{"formula": "GaRh3O6", "sg": "Pc", "case": "temperature: 900, bands: hse06, carriers: electrons, doping: 19", "xc": "AMSET without the carriers' screening of phonons (r2SCAN's bands fitted to HSE06's, with spin-orbit coupling)", "Seebeck coefficient with 10¹⁹ electrons per cm³ at 900 K by AMSET [μV/K]": -618, "peak power factor with electrons at 900 K by AMSET [μW/(cm K²)]": 16.9, "peak power factor with electrons at 900 K by AMSET along the best axis [μW/(cm K²)]": 19.5, "ratio of the best axis's peak power factor with electrons at 900 K by AMSET to the worst axis's at that doping": 1.6, "peak figure of merit with electrons at 900 K for an assumed lattice": 1.02}
{"formula": "AgScTe₂", "sg": "P6₃mc", "case": "temperature: 900, bands: hse06, carriers: electrons, doping: 19", "xc": "AMSET without the carriers' screening of phonons (r2SCAN's bands fitted to HSE06's, with spin-orbit coupling)", "Seebeck coefficient with 10¹⁹ electrons per cm³ at 900 K by AMSET [μV/K]": -528, "peak power factor with electrons at 900 K by AMSET [μW/(cm K²)]": 31.6, "peak power factor with electrons at 900 K by AMSET along the best axis [μW/(cm K²)]": 46.6, "ratio of the best axis's peak power factor with electrons at 900 K by AMSET to the worst axis's at that doping": 21.7, "peak figure of merit with electrons at 900 K for an assumed lattice": 1.49}
{"formula": "NaCu₃HfSe₄", "sg": "P4̄3m", "case": "temperature: 900, bands: hse06, carriers: electrons, doping: 19", "xc": "AMSET without the carriers' screening of phonons (r2SCAN's bands fitted to HSE06's, with spin-orbit coupling)", "Seebeck coefficient with 10¹⁹ electrons per cm³ at 900 K by AMSET [μV/K]": -313, "peak power factor with electrons at 900 K by AMSET [μW/(cm K²)]": 5.8, "peak power factor with electrons at 900 K by AMSET along the best axis [μW/(cm K²)]": 5.8, "ratio of the best axis's peak power factor with electrons at 900 K by AMSET to the worst axis's at that doping": 1.0, "peak figure of merit with electrons at 900 K for an assumed lattice": 0.41}
{"formula": "HgCd7S16", "sg": "R-3", "case": "temperature: 900, bands: hse06, carriers: electrons, doping: 19", "xc": "AMSET without the carriers' screening of phonons (r2SCAN's bands fitted to HSE06's, with spin-orbit coupling)", "Seebeck coefficient with 10¹⁹ electrons per cm³ at 900 K by AMSET [μV/K]": -464, "peak power factor with electrons at 900 K by AMSET [μW/(cm K²)]": 2.6, "peak power factor with electrons at 900 K by AMSET along the best axis [μW/(cm K²)]": 2.8, "ratio of the best axis's peak power factor with electrons at 900 K by AMSET to the worst axis's at that doping": 1.2, "peak figure of merit with electrons at 900 K for an assumed lattice": 0.21}
{"formula": "LuCuZnAs₂", "sg": "P3m1", "case": "temperature: 900, carriers: electrons, doping: 19", "xc": "AMSET, without screening, in r2SCAN with spin-orbit coupling", "Seebeck coefficient with 10¹⁹ electrons per cm³ at 900 K by AMSET [μV/K]": -260}
{"formula": "scheelite-type PbWO₄", "sg": "I4₁/a", "case": "temperature: 900, bands: hse06, carriers: electrons, doping: 19", "xc": "AMSET without the carriers' screening of phonons (r2SCAN's bands fitted to HSE06's, with spin-orbit coupling)", "Seebeck coefficient with 10¹⁹ electrons per cm³ at 900 K by AMSET [μV/K]": -550, "peak power factor with electrons at 900 K by AMSET [μW/(cm K²)]": 4.1, "peak power factor with electrons at 900 K by AMSET along the best axis [μW/(cm K²)]": 5.6, "ratio of the best axis's peak power factor with electrons at 900 K by AMSET to the worst axis's at that doping": 6.1, "peak figure of merit with electrons at 900 K for an assumed lattice": 0.33}
{"formula": "Cu2MoO4", "sg": "C2/c", "case": "temperature: 900, bands: hse06, carriers: electrons, doping: 19", "xc": "AMSET without the carriers' screening of phonons (r2SCAN's bands fitted to HSE06's, with spin-orbit coupling)", "Seebeck coefficient with 10¹⁹ electrons per cm³ at 900 K by AMSET [μV/K]": -622, "peak power factor with electrons at 900 K by AMSET [μW/(cm K²)]": 5.7, "peak power factor with electrons at 900 K by AMSET along the best axis [μW/(cm K²)]": 6.4, "ratio of the best axis's peak power factor with electrons at 900 K by AMSET to the worst axis's at that doping": 1.4, "peak figure of merit with electrons at 900 K for an assumed lattice": 0.46}
{"formula": "AlSb", "xc": "AMSET without the carriers' screening of phonons (r2SCAN's bands fitted to HSE06's, with spin-orbit coupling)", "Seebeck coefficient with 10¹⁹ electrons per cm³ at 900 K by AMSET [μV/K]": -482, "rate at which polar phonons scatter electrons in the pure crystal at 900 K [per ps]": 37.1, "share of polar phonons in the pure crystal's scattering of electrons at 900 K [%]": 58, "conductivity with 10¹⁹ electrons per cm³ at 900 K by AMSET [S/cm]": 88}
{"formula": "NaCu₃TiSe₄", "sg": "P4̄3m", "case": "temperature: 900, bands: hse06, carriers: electrons, doping: 19", "xc": "AMSET without the carriers' screening of phonons (r2SCAN's bands fitted to HSE06's, with spin-orbit coupling)", "Seebeck coefficient with 10¹⁹ electrons per cm³ at 900 K by AMSET [μV/K]": -586, "peak power factor with electrons at 900 K by AMSET [μW/(cm K²)]": 10.5, "peak power factor with electrons at 900 K by AMSET along the best axis [μW/(cm K²)]": 10.5, "ratio of the best axis's peak power factor with electrons at 900 K by AMSET to the worst axis's at that doping": 1.0, "peak figure of merit with electrons at 900 K for an assumed lattice": 0.79}
{"formula": "W₅MoTe₁₂", "sg": "P6̄2m", "case": "temperature: 900, bands: hse06, carriers: electrons, doping: 19", "xc": "AMSET without the carriers' screening of phonons (r2SCAN's bands fitted to HSE06's, with spin-orbit coupling)", "Seebeck coefficient with 10¹⁹ electrons per cm³ at 900 K by AMSET [μV/K]": -517}
{"formula": "La₃BiO₇", "sg": "Cmcm", "case": "temperature: 900, bands: hse06, carriers: electrons, doping: 19", "xc": "AMSET without the carriers' screening of phonons (r2SCAN's bands fitted to HSE06's, with spin-orbit coupling)", "Seebeck coefficient with 10¹⁹ electrons per cm³ at 900 K by AMSET [μV/K]": -376, "peak power factor with electrons at 900 K by AMSET [μW/(cm K²)]": 1.6, "peak power factor with electrons at 900 K by AMSET along the best axis [μW/(cm K²)]": 2.1, "ratio of the best axis's peak power factor with electrons at 900 K by AMSET to the worst axis's at that doping": 1.7, "peak figure of merit with electrons at 900 K for an assumed lattice": 0.13}
{"formula": "Se2S", "sg": "C2", "case": "temperature: 900, bands: hse06, carriers: electrons, doping: 19", "xc": "AMSET without the carriers' screening of phonons (r2SCAN's bands fitted to HSE06's, with spin-orbit coupling)", "Seebeck coefficient with 10¹⁹ electrons per cm³ at 900 K by AMSET [μV/K]": -526, "peak power factor with electrons at 900 K by AMSET [μW/(cm K²)]": 14.1, "peak power factor with electrons at 900 K by AMSET along the best axis [μW/(cm K²)]": 29.9, "ratio of the best axis's peak power factor with electrons at 900 K by AMSET to the worst axis's at that doping": 5.2, "peak figure of merit with electrons at 900 K for an assumed lattice": 0.68}
{"formula": "SnGe2Te3", "sg": "Cm", "xc": "AMSET without the carriers' screening of phonons (r2SCAN's bands fitted to HSE06's, with spin-orbit coupling)", "Seebeck coefficient with 10¹⁹ electrons per cm³ at 900 K by AMSET [μV/K]": -352, "rate at which polar phonons scatter electrons in the pure crystal at 900 K [per ps]": 47.5, "share of polar phonons in the pure crystal's scattering of electrons at 900 K [%]": 70, "conductivity with 10¹⁹ electrons per cm³ at 900 K by AMSET [S/cm]": 215}
{"formula": "ZnRh₂O₄", "sg": "Fd3̄m", "case": "temperature: 900, bands: hse06, carriers: electrons, doping: 19", "xc": "AMSET without the carriers' screening of phonons (r2SCAN's bands fitted to HSE06's, with spin-orbit coupling)", "Seebeck coefficient with 10¹⁹ electrons per cm³ at 900 K by AMSET [μV/K]": -506, "peak power factor with electrons at 900 K by AMSET [μW/(cm K²)]": 29.7, "peak power factor with electrons at 900 K by AMSET along the best axis [μW/(cm K²)]": 29.7, "ratio of the best axis's peak power factor with electrons at 900 K by AMSET to the worst axis's at that doping": 1.0, "peak figure of merit with electrons at 900 K for an assumed lattice": 1.40}
{"formula": "scheelite-type RbTcO₄", "case": "temperature: 900, bands: hse06, carriers: electrons, doping: 19", "xc": "AMSET without the carriers' screening of phonons (r2SCAN's bands fitted to HSE06's, with spin-orbit coupling)", "Seebeck coefficient with 10¹⁹ electrons per cm³ at 900 K by AMSET [μV/K]": -604, "peak power factor with electrons at 900 K by AMSET [μW/(cm K²)]": 0.5, "peak power factor with electrons at 900 K by AMSET along the best axis [μW/(cm K²)]": 0.7, "ratio of the best axis's peak power factor with electrons at 900 K by AMSET to the worst axis's at that doping": 4.9, "peak figure of merit with electrons at 900 K for an assumed lattice": 0.05}
{"formula": "SiTe₂", "sg": "I4̄2d", "case": "temperature: 900, bands: hse06, carriers: electrons, doping: 19", "xc": "AMSET without the carriers' screening of phonons (r2SCAN's bands fitted to HSE06's, with spin-orbit coupling)", "Seebeck coefficient with 10¹⁹ electrons per cm³ at 900 K by AMSET [μV/K]": -431, "peak power factor with electrons at 900 K by AMSET [μW/(cm K²)]": 15.8, "peak power factor with electrons at 900 K by AMSET along the best axis [μW/(cm K²)]": 21.5, "ratio of the best axis's peak power factor with electrons at 900 K by AMSET to the worst axis's at that doping": 1.7, "peak figure of merit with electrons at 900 K for an assumed lattice": 0.91}
{"formula": "PbSn3Se4", "sg": "P21/m", "case": "temperature: 900, bands: hse06, carriers: electrons, doping: 19", "xc": "AMSET without the carriers' screening of phonons (r2SCAN's bands fitted to HSE06's, with spin-orbit coupling)", "Seebeck coefficient with 10¹⁹ electrons per cm³ at 900 K by AMSET [μV/K]": -423, "peak power factor with electrons at 900 K by AMSET [μW/(cm K²)]": 35.0, "peak power factor with electrons at 900 K by AMSET along the best axis [μW/(cm K²)]": 80.8, "ratio of the best axis's peak power factor with electrons at 900 K by AMSET to the worst axis's at that doping": 7.4, "peak figure of merit with electrons at 900 K for an assumed lattice": 1.39}
{"formula": "Ag₃NbSe₄", "sg": "P4̄3m", "case": "temperature: 900, bands: hse06, carriers: electrons, doping: 19", "xc": "AMSET without the carriers' screening of phonons (r2SCAN's bands fitted to HSE06's, with spin-orbit coupling)", "Seebeck coefficient with 10¹⁹ electrons per cm³ at 900 K by AMSET [μV/K]": -531, "peak power factor with electrons at 900 K by AMSET [μW/(cm K²)]": 7.7, "peak power factor with electrons at 900 K by AMSET along the best axis [μW/(cm K²)]": 7.7, "ratio of the best axis's peak power factor with electrons at 900 K by AMSET to the worst axis's at that doping": 1.0, "peak figure of merit with electrons at 900 K for an assumed lattice": 0.61}
{"formula": "CdSb₂I₂", "sg": "R3̄m", "case": "temperature: 900, bands: hse06, carriers: electrons, doping: 19", "xc": "AMSET without the carriers' screening of phonons (r2SCAN's bands fitted to HSE06's, with spin-orbit coupling)", "Seebeck coefficient with 10¹⁹ electrons per cm³ at 900 K by AMSET [μV/K]": -437, "peak power factor with electrons at 900 K by AMSET [μW/(cm K²)]": 12.7, "peak power factor with electrons at 900 K by AMSET along the best axis [μW/(cm K²)]": 18.0, "ratio of the best axis's peak power factor with electrons at 900 K by AMSET to the worst axis's at that doping": 8.2, "peak figure of merit with electrons at 900 K for an assumed lattice": 0.79}
{"formula": "wurtzite GaP", "sg": "P63mc", "case": "temperature: 900, bands: hse06, carriers: electrons, doping: 19", "xc": "AMSET without the carriers' screening of phonons (r2SCAN's bands fitted to HSE06's, with spin-orbit coupling)", "Seebeck coefficient with 10¹⁹ electrons per cm³ at 900 K by AMSET [μV/K]": -532, "peak power factor with electrons at 900 K by AMSET [μW/(cm K²)]": 132.6, "peak power factor with electrons at 900 K by AMSET along the best axis [μW/(cm K²)]": 158.7, "ratio of the best axis's peak power factor with electrons at 900 K by AMSET to the worst axis's at that doping": 2.0, "peak figure of merit with electrons at 900 K for an assumed lattice": 3.50}
{"formula": "KBaBiUO₇", "sg": "Imma", "case": "temperature: 900, bands: hse06, carriers: electrons, doping: 19", "xc": "AMSET without the carriers' screening of phonons (r2SCAN's bands fitted to HSE06's, with spin-orbit coupling)", "Seebeck coefficient with 10¹⁹ electrons per cm³ at 900 K by AMSET [μV/K]": -613, "peak power factor with electrons at 900 K by AMSET [μW/(cm K²)]": 7.5, "peak power factor with electrons at 900 K by AMSET along the best axis [μW/(cm K²)]": 22.0, "ratio of the best axis's peak power factor with electrons at 900 K by AMSET to the worst axis's at that doping": 104.4, "peak figure of merit with electrons at 900 K for an assumed lattice": 0.53}
{"formula": "RaLa₂ZnTe₅", "sg": "I4/mcm", "case": "temperature: 900, bands: hse06, carriers: electrons, doping: 19", "xc": "AMSET without the carriers' screening of phonons (r2SCAN's bands fitted to HSE06's, with spin-orbit coupling)", "Seebeck coefficient with 10¹⁹ electrons per cm³ at 900 K by AMSET [μV/K]": -355, "peak power factor with electrons at 900 K by AMSET [μW/(cm K²)]": 3.8, "peak power factor with electrons at 900 K by AMSET along the best axis [μW/(cm K²)]": 5.8, "ratio of the best axis's peak power factor with electrons at 900 K by AMSET to the worst axis's at that doping": 368.9, "peak figure of merit with electrons at 900 K for an assumed lattice": 0.27}
{"formula": "Au3TaTe4", "sg": "P-43m", "case": "temperature: 900, bands: hse06, carriers: electrons, doping: 19", "xc": "AMSET without the carriers' screening of phonons (r2SCAN's bands fitted to HSE06's, with spin-orbit coupling)", "Seebeck coefficient with 10¹⁹ electrons per cm³ at 900 K by AMSET [μV/K]": -630, "peak power factor with electrons at 900 K by AMSET [μW/(cm K²)]": 18.5, "peak power factor with electrons at 900 K by AMSET along the best axis [μW/(cm K²)]": 18.5, "ratio of the best axis's peak power factor with electrons at 900 K by AMSET to the worst axis's at that doping": 1.0, "peak figure of merit with electrons at 900 K for an assumed lattice": 1.23}
{"formula": "CuAu₃O₆", "sg": "P1", "case": "temperature: 900, bands: hse06, carriers: electrons, doping: 19", "xc": "AMSET without the carriers' screening of phonons (r2SCAN's bands fitted to HSE06's, with spin-orbit coupling)", "Seebeck coefficient with 10¹⁹ electrons per cm³ at 900 K by AMSET [μV/K]": -542, "peak power factor with electrons at 900 K by AMSET [μW/(cm K²)]": 7.2, "peak power factor with electrons at 900 K by AMSET along the best axis [μW/(cm K²)]": 15.2, "ratio of the best axis's peak power factor with electrons at 900 K by AMSET to the worst axis's at that doping": 10.6, "peak figure of merit with electrons at 900 K for an assumed lattice": 0.58}